| formula | symmetry | method | states at the Fermi level per eV per atom of its element (Th 6d) | states at the Fermi level per eV per atom of its element (Th 5f) | states at the Fermi level per eV per atom of its element (Se 4p) |
|---|---|---|---|---|---|
| RbTh2Se6 | No. 71 | r²SCAN+rVV10 | 0.009 | 0.022 | 0.10 |